DFT results

| Compound | Case | Method | Remark | Result |
|---|---|---|---|---|
| TiN(111), with a full layer of O in the places of the next N, and H on one O in three | tricarbonyl(trimethylenemethane)ruthenium adsorbed on a full inhibitor layer of 3-hexyne (bound by hexyne + H* → C6H11*; 3.1 per nm²), 1.62 nm² cell, gas at 10 Pa | transition-state theory on optB88-vdW//r²SCAN+rVV10 | not checked against measurements; with estimated vibrations | log10(equilibrium coverage) of the molecularly adsorbed species at 250 °C, as a fraction of sites and with reactions neglected -9.2 |
| a-SiO<sub>2</sub> with an OH site density of 4.1 sites/nm² | bis(cyclopentadienyl)nickel adsorbed, surface cell area 1.45 nm², p = 10 Pa | transition-state theory on optB88-vdW//r²SCAN+rVV10 | not checked against measurements; one patch of a glass that a learned potential made; the slab has a lower form | log10(equilibrium coverage) of the molecularly adsorbed species at 250 °C, as a fraction of sites and with reactions neglected -3.2 |
| amorphous MoO3 with 4.1 OH per nm² (a model of molybdenum's native oxide) | H2 adsorbed on a full inhibitor layer of ethanol (bound by EtOH + OH* → C2H5O* + H2O; 3.4 per nm²), 1.46 nm² cell, gas at 10 Pa | transition-state theory on r²SCAN+rVV10 | this method missed its lab check on layers' densities and losses; one patch of a glass that a learned potential made | log10(equilibrium coverage) of the molecularly adsorbed species at 250 °C, as a fraction of sites and with reactions neglected -8.1 |
| bare (110) face of tungsten | tetrakis(dimethylamido)hafnium adsorbed on a full inhibitor layer of benzoic acid (bound by PhCOOH → C7H5O2* + ½ H2; 2.0 per nm²), surface cell area 1.48 nm², p = 10 Pa | transition-state theory on r²SCAN+rVV10 | not checked against measurements; with estimated vibrations | log10(equilibrium coverage) of the molecularly adsorbed species at 250 °C, as a fraction of sites and with reactions neglected -7.4 |
| bare (0001) face of ruthenium | hydridodimethylaluminium adsorbed, surface cell area 1.01 nm², p = 10 Pa | transition-state theory on rev-vdW-DF2//r²SCAN+rVV10 | this method missed its lab check on desorption | log10(equilibrium coverage) of the molecularly adsorbed species at 250 °C, as a fraction of sites and with reactions neglected 0.0 |
| a-HfO<sub>2</sub> with an OH site density of 6.7 sites/nm² | trichloro(cyclopentadienyl)hafnium adsorbed on a full inhibitor layer of acetylacetone (enol) (bound by Hacac + OH* → C5H7O2* + H2O; 3.3 per nm²), surface cell area 1.19 nm², p = 10 Pa | transition-state theory on HSE06-D3(BJ)//r²SCAN+rVV10 | not checked against measurements; one patch of a glass that a learned potential made; with estimated vibrations | log10(equilibrium coverage) of the molecularly adsorbed species at 250 °C, as a fraction of sites and with reactions neglected -7.9 |
| bare (110) face of copper | bis(ethylcyclopentadienyl)ruthenium adsorbed, surface cell area 1.08 nm², p = 10 Pa | transition-state theory on optB88-vdW//r²SCAN+rVV10 | not checked against measurements; crowded by its periodic images | log10(equilibrium coverage) of the molecularly adsorbed species at 250 °C, as a fraction of sites and with reactions neglected -3.1 |
| a-Si<sub>3</sub>N<sub>4</sub> with 4.3 NH<sub>2</sub>/nm² and 4.3 NH/nm² | tetrakis(dimethylamido)hafnium adsorbed on a full inhibitor layer of pinacolborane (bound by HBpin + H* → BC6H12O2* + H2; 1.7 per nm²), less one molecule per cell,, surface cell area 1.16 nm², p = 10 Pa | transition-state theory on HSE06-D3(BJ)//r²SCAN+rVV10 | not checked against measurements; crowded by its periodic images; one patch of a glass that a learned potential made; the slab has a lower form; with estimated vibrations | log10(equilibrium coverage) of the molecularly adsorbed species at 250 °C, as a fraction of sites and with reactions neglected -8.6 |
| hydroxylated monoclinic ZrO2(-111), with 4.5 bridging OH per nm² | (benzene)(1,3-cyclohexadiene)ruthenium adsorbed, 1.33 nm² cell, gas at 10 Pa | transition-state theory on optB88-vdW//r²SCAN+rVV10 | not checked against measurements | log10(equilibrium coverage) of the molecularly adsorbed species at 250 °C, as a fraction of sites and with reactions neglected -5.2 |
| hydroxylated hexagonal La2O3(0001), with 10.0 OH per nm² | MoO2Cl2 adsorbed on a full inhibitor layer of butanethiol (bound by BuSH + OH* → C4H9S* + H2O; 5.8 per nm²), 1.20 nm² cell, gas at 10 Pa | transition-state theory on HSE06-D3(BJ)//r²SCAN+rVV10 | not checked against measurements; the slab has a lower form; the surface has many forms, and lower ones may exist; with estimated vibrations | log10(equilibrium coverage) of the molecularly adsorbed species at 400 °C, as a fraction of sites and with reactions neglected -10.8 |
| a-Al<sub>2</sub>O<sub>3</sub> with an OH site density of 7.2 sites/nm² | bis(acetylacetonato)dioxomolybdenum adsorbed on a full inhibitor layer of acetic acid (bound by AcOH + OH* → C2H3O2* + H2O; 5.4 per nm²), less one molecule per cell,, surface cell area 1.11 nm², p = 10 Pa | transition-state theory on ωB97M-V//r²SCAN+rVV10 | not checked against measurements; one patch of a glass that a learned potential made; the reference layer relaxed to a lower form; the slab has a lower form; with estimated vibrations | log10(equilibrium coverage) of the molecularly adsorbed species at 250 °C, as a fraction of sites and with reactions neglected -2.4 |
| disordered RuO2 layer on Ru(0001), with 3.8 OH per nm² (a model of ruthenium's native oxide) | H2O adsorbed on a full inhibitor layer of acetic acid (bound by AcOH + OH* → C2H3O2* + H2O; 3.8 per nm²), 1.57 nm² cell, gas at 10 Pa | transition-state theory on rev-vdW-DF2//r²SCAN+rVV10 | r2SCAN+rVV10 missed its lab check on layers' densities and losses; its electronic state is in doubt; one patch of a glass that a learned potential made | log10(equilibrium coverage) of the molecularly adsorbed species at 250 °C, as a fraction of sites and with reactions neglected -2.5 |
| Ge(100)-(2×1), with one H on each dimer atom | B2H6 adsorbed, 1.28 nm² cell, gas at 10 Pa | transition-state theory on rev-vdW-DF2//r²SCAN+rVV10 | not checked against measurements | log10(equilibrium coverage) of the molecularly adsorbed species at 250 °C, as a fraction of sites and with reactions neglected -8.9 |
| (2×1) oxygen-covered Mo(110) surface (½ ML in threefold sites) | MoCl5 adsorbed on a full inhibitor layer of butanethiol (bound by BuSH → C4H9S* + ½ H2; 5.0 per nm²), surface cell area 1.82 nm², p = 10 Pa | transition-state theory on r²SCAN+rVV10 | not checked against measurements; each molecule is taken to wait as the bound ion; the adsorbed precursor is ionized, so this holds only at about one per cell; with estimated vibrations | log10(equilibrium coverage) of the molecularly adsorbed species at 400 °C, as a fraction of sites and with reactions neglected -1.6 |
| Si<sub>0.5</sub>Ge<sub>0.5</sub>(100)-(2×1) slab with one H adsorbed on each atom of the surface dimers | B2H6 adsorbed, surface cell area 1.22 nm², p = 10 Pa | transition-state theory on HSE06-D3(BJ)//r²SCAN+rVV10 | not checked against measurements; one random arrangement of the alloy | log10(equilibrium coverage) of the molecularly adsorbed species at 250 °C, as a fraction of sites and with reactions neglected -8.1 |
| Cu2O(100) with 5.6 bridging OH per nm² (a model of copper's native oxide), carrying the product of O-H* + MoO2(acac)2 → O-MoO2(acac)* + Hacac | H2 adsorbed, 1.43 nm² cell, gas at 10 Pa | transition-state theory on HSE06-D3(BJ)//r²SCAN+rVV10 | not checked against measurements; the precursor's own reaction is doubtful | log10(equilibrium coverage) of the molecularly adsorbed species at 250 °C, as a fraction of sites and with reactions neglected -7.6 |
| AlN(0001), with NH2 on three in four of the top Al atoms and NH3 on the rest, carrying the product of N-H* + Ru(EtCp)(NC4H4) → N-Ru(EtCp)* + pyrrole | H2 adsorbed, surface cell area 1.00 nm², p = 10 Pa | transition-state theory on r²SCAN+rVV10 | not checked against measurements; the polar slab has an unscreened field; the precursor's own reaction is doubtful | log10(equilibrium coverage) of the molecularly adsorbed species at 250 °C, as a fraction of sites and with reactions neglected -7.5 |
| bare (0001) face of cobalt | dicarbonyl(cyclopentadienyl)cobalt adsorbed on a full inhibitor layer of (dimethylamino)trimethylsilane (bound by SiMe3(NMe2) → SiC5H14N* + ½ H2; 2.0 per nm²), less one molecule per cell,, surface cell area 1.47 nm², p = 10 Pa | transition-state theory on r²SCAN+rVV10 | not checked against measurements; with estimated vibrations | log10(equilibrium coverage) of the molecularly adsorbed species at 250 °C, as a fraction of sites and with reactions neglected 0.0 |